Simulation summary

monoclinic HfO2 in P21/c, no. 14, Ti-on-Hf substitution by DD-RSH-CAM (remark: this charge state isn't settled) -> shortest Ti–O separation, defect charge +2 1.89 Å, displacement of Ti from the lattice site in charge state +2 0.26 Å, shortest Ti–O separation, defect charge 0 1.87 Å, displacement of Ti from the lattice site in charge state 0 0.10 Å, shortest Ti–O separation, defect charge -1 2.02 Å, displacement of Ti from the lattice site in charge state -1 0.06 Å
ordered Hf0.5Zr0.5O2 in P-1, no. 2, Ti-on-Hf substitution, ordered phase of the alloy by HSE06 (remark: this charge state isn't settled) -> shortest Ti–O separation, defect charge +2 1.90 Å, displacement of Ti from the lattice site in charge state +2 0.25 Å, shortest Ti–O separation, defect charge 0 1.87 Å, displacement of Ti from the lattice site in charge state 0 0.10 Å, shortest Ti–O separation, defect charge -1 2.02 Å, displacement of Ti from the lattice site in charge state -1 0.06 Å